{"compound": "C₂₈H₂₄CoN₆O₈", "space_group": "No. 2", "method": "r2SCAN+rVV10", "energy separation between the spin-up and spin-down valence band maxima [eV]": 0.19, "energy separation between the spin-up and spin-down conduction band minima [eV]": 0.09}
{"compound": "V₅Ba₅O₁₄", "space_group": "No. 5", "method": "r2SCAN+U", "energy separation between the spin-up and spin-down valence band maxima [eV]": 2.20, "energy separation between the spin-up and spin-down conduction band minima [eV]": 0.42}
{"compound": "CrPSe₃", "space_group": "No. 62", "method": "r2SCAN+rVV10", "energy separation between the spin-up and spin-down valence band maxima [eV]": 0.21, "energy separation between the spin-up and spin-down conduction band minima [eV]": 0.04}
{"compound": "NpYCa₂N₄", "space_group": "No. 10", "method": "r²SCAN", "energy separation between the spin-up and spin-down valence band maxima [eV]": 1.29, "energy separation between the spin-up and spin-down conduction band minima [eV]": 0.23}
{"compound": "Cr₄GaLiSe₈", "space_group": "No. 216", "method": "r²SCAN", "energy separation between the spin-up and spin-down valence band maxima [eV]": 0.11, "energy separation between the spin-up and spin-down conduction band minima [eV]": 0.55}
{"compound": "CuCaBa₂Sb₂F₁₄", "space_group": "No. 15", "method": "r2SCAN+U", "energy separation between the spin-up and spin-down valence band maxima [eV]": 0.00, "energy separation between the spin-up and spin-down conduction band minima [eV]": 2.50}
{"compound": "IrCdSr₃O₆", "space_group": "No. 167", "method": "r²SCAN", "energy separation between the spin-up and spin-down valence band maxima [eV]": 0.17, "energy separation between the spin-up and spin-down conduction band minima [eV]": 1.78}
{"compound": "PuBaK₂F₈", "space_group": "No. 119", "method": "r2SCAN+U", "energy separation between the spin-up and spin-down valence band maxima [eV]": 1.25, "energy separation between the spin-up and spin-down conduction band minima [eV]": 1.00}